| Compound | Symmetry | Functional | Remark | Energy of mixing from Ba2Ti2O5 and Eu2Ti2O5 in the P4/mmm structure [meV/atom] |
|---|---|---|---|---|
| BaEuTi2O5 | I4mm | HSE | doubtful: it includes the strain energy of another functional's geometry | 12.20 |